At the WC level, In3Al2Sb5(11-20) surface (#160) (4.5 Å thick film) shows a VBM depth below vacuum of 4.85 eV.